DFT results

r²SCAN+rVV10//rev-vdW-DF2 gives F-precovered Mo(110) (7.1 F per nm²) with adsorbed SiH3 (supercell area of 1.12 nm²) (remark: the same calculation in rev-vdW-DF2 missed its lab check on clean surfaces; the layer rearranges into a higher form than its reference, and a lower one may exist; an adsorbed state may be short-lived) a formation energy referenced to gas-phase SiH4 and H2 of -2.13 eV and a change in adsorption energy relative to the clean surface (positive = weaker binding) of 0.23 eV.
rev-vdW-DF2 gives SiClI/NiSi(111) with mixed Ni/Si termination (remark: this method missed its lab check; the surface itself rearranges; a bond is so stretched that an adsorbate may be little more than its pieces; some starts fell apart, so it may be short-lived) a formation energy relative to HCl(g), SiH4(g), HI(g) and H2(g) of -2.77 eV.
HISS gives O_i in a-In-Ga-O (In:Ga = 1:2) (site that forms a peroxide in charge state 0, with O–Ga bond lengths of 1.90 and 2.05 Å for one O and 1.97 and 2.01 Å for the other, E_F at the CBM, referenced to ½O2) (remark: a learned potential made the glass; not checked against measurements, and a related check on crystals missed; a single hole may be bound too weakly; one site in one model) an energy required to form the defect in charge state -1 of -0.02 eV.
RPBE//rev-vdW-DF2 predicts that CH2C(O)CHC(C)O adsorbed on Co(0001) (remark: the same calculation in rev-vdW-DF2 missed its lab check) has an E_form (ref. CH4(g), H2O(g), H2(g)) of 9.09 eV.
optB88-vdW//rev-vdW-DF2 predicts that F-precovered Ru(0001) (11.8 F per nm²) with adsorbed BH2 (supercell area of 1.02 nm²) (remark: the same calculation in rev-vdW-DF2 missed its lab check on clean surfaces) has a formation energy referenced to gas-phase BH3 and H2 of -0.91 eV and a change in adsorption energy relative to the clean surface (positive = weaker binding) of 1.19 eV.
optB88-vdW//rev-vdW-DF2 gives CH2NC/IrAl(110) with mixed Al/Ir termination (remark: the same calculation in rev-vdW-DF2 missed its lab check) an E_form (ref. CH4(g), NH3(g), H2(g)) of 3.05 eV.
r²SCAN+rVV10//rev-vdW-DF2 gives O-precovered Ir(111) (3.9 O per nm²) with adsorbed CH2C (supercell area of 1.03 nm²) (remark: the same calculation in rev-vdW-DF2 missed its lab check on clean surfaces) a formation energy referenced to gas-phase CH4 and H2 of 1.67 eV and a change in adsorption energy relative to the clean surface (positive = weaker binding) of 0.26 eV.
r²SCAN predicts that the fluorine-on-oxygen substitutional defect in InGaZnO4 (amorphous, low density, 5.24 g/cm³) (on a threefold O site with Ga (1.86, 1.88 Å) and Zn (2.04 Å) neighbors in the defect-free host, Fermi energy at the conduction band edge, with respect to ½F2 and ½O2) (remark: a learned potential made the glass; not checked against measurements; one site in one model) has an energy required to form the defect in charge state +1 of -1.07 eV.